Simulation summary

1. Sr atom inserted into amorphous Si3N4, charge q = 0, average of all cells: r²SCAN (remark: a learned potential made the glass) Bader charge of Sr at the transition state of migration 1.47 e, net spin moment at the migration saddle point 0 Bohr magnetons, Sr nearest-neighbor distance at the top of the migration barrier 2.21 Å, strain energy of the glass at the transition state of migration 8.11 eV
2. strontium interstitial in hydrogenated silicon nitride glass (SiN:H), 20 at.% hydrogen, charge q = 0, average of all cells: r²SCAN (remark: the glass is a bond-switching model) Bader charge of Sr at the transition state of migration 1.60 e, net spin moment at the migration saddle point 0 Bohr magnetons, Sr nearest-neighbor distance at the top of the migration barrier 2.23 Å, strain energy of the glass at the transition state of migration 6.88 eV
3. lone strontium atom on a free-standing one-layer 1H-WS2 membrane with one missing S atom in the top face, relaxed adsorption geometry, approach from above: r2SCAN+rVV10 net atomic charge of Sr from Bader analysis 1.49 e, Hirshfeld magnetic moment of Sr 0.17 Bohr magnetons, total magnetic moment 2 Bohr magnetons, shortest strontium–tungsten distance 3.28 Å
4. an extra Sr atom in organosilicate glass (SiCOH) with CH2 as a quarter of its bridges, charge +2, mean over cells' lowest sites: r²SCAN (remark: the glass is a bond-switching model) net atomic charge of Sr from Bader analysis 1.72 e, total magnetic moment 0 Bohr magnetons
5. tetragonal SrTiO3 (I4/mcm), vacancy of O next to a vacancy of Sr, charge 0, on the O site with 2 Ti at 1.96 Å and 4 Sr at 2.67 to 2.85 Å, atom: Sr with 11 O at 2.60 to 2.92 Å, 2.8 Å from the defect: r²SCAN ground-state partial charge on strontium from Bader analysis 1.62 e, Sr Bader charge variation ΔQ with respect to the perfect lattice -0.01 e
6. an extra Sr atom in fluorosilicate glass (SiOF) with 7% F, charge +2, mean over cells: r²SCAN (remark: the glass is a bond-switching model) Bader charge of Sr at the transition state of migration 1.78 e, net spin moment at the migration saddle point 0 Bohr magnetons, Sr nearest-neighbor distance at the top of the migration barrier 2.43 Å, strain energy of the glass at the transition state of migration 1.48 eV